We ran r²SCAN on Y₂NiGaSn₅ [Amm2] and found that its V/N is 24 Å³/atom. When TiSn(BO₃)₂ [R-3] is calculated with r²SCAN, the magnetic moment per atom is 0.0 μB/atom. When Sc₅Bi₄Te [I4/m] is calculated with GGA-PBEsol, the calculated E_g is 0.0 eV. When SrGeN [R-3m] is calculated with r²SCAN+rVV10, the bulk modulus K is 62 GPa. We ran HSE on La6MoO12 [R-3] (temperature: 300) and found that its HSE06 lattice thermal conductivity κ_lat in the c direction at 300 K from the phonon Boltzmann equation is 2.69 W/mK. When Th2Hg3Sn3 [Pmmm] is calculated with r²SCAN, the V/N is 26 Å³/atom. We ran r²SCAN on Tb₅Mg₂₄ [I-43m] (remark: 4f moments left out) and found that its magnetic moment per atom is 0.0 μB/atom. We ran r²SCAN on the (021) surface of Er3Pt [Pnma] and found that its workfunction is 3.3 eV. When Y₃AlN₂ [P6₃/mmc] is calculated with Meep, on r²SCAN, the extinction ratio of the wire grid at 365 nm is 13.0 dB and the 365 nm transmittance as a wire-grid polarizer is 64 %. When Sc₂TiO₅ [Cmc2₁] is calculated with G0W0@r²SCAN, before the exciton, the one-shot GW bandgap before subtracting the exciton binding energy is 5.52 eV. When Fe₅B₂ [C2/c] is calculated with r²SCAN, the maximum local magnetic moment is 2.55 Bohr magnetons, the magnetic polarization J is 1.98 T, the magnitude of the spin polarisation P at the Fermi energy is 30 % and the lowest energy among non-FM spin configurations, referenced to FM is 157 meV per magnetic atom. When Cu2ZnSnTe2Se2 [C2] is calculated with HSE, the V/N is 26 Å³/atom.